DFT results

## PtAuMg2 (R-3m)
BEEF-vdW results
average DOS within approximately ±0.4 eV of the Fermi level: 0.376 states/eV per atom